Computed values

BiInNSr2 (P4/mmm) | r2SCAN+rVV10 | bulk elastic modulus: 54 GPa
La4N2S3 (C2/c) | r²SCAN | bulk elastic modulus: 71 GPa
Mg2Sr2Zn (C2/c) | r²SCAN | bulk elastic modulus: 25 GPa
Ni4Si (I4/m) | r²SCAN | bulk elastic modulus: 238 GPa
B4Ni7O16U (Pnnm) | r2SCAN+U | bulk elastic modulus: 179 GPa
EuTiO3Cl (C2/m) | r²SCAN | bulk elastic modulus: 94 GPa
Cd4S3Te (R3m) | r2SCAN+rVV10 | bulk elastic modulus: 56 GPa
Zr2TaCo2 (Immm) | r²SCAN | bulk elastic modulus: 165 GPa
CrCu2F6 (Pnnm) | r2SCAN+U | bulk elastic modulus: 48 GPa
LaZn4Zr (P6/mmm) | r²SCAN | bulk elastic modulus: 81 GPa
Fe3Ir (Fm-3m) | r²SCAN | bulk elastic modulus: 222 GPa
ErPS4 (I41/acd) | r²SCAN | bulk elastic modulus: 47 GPa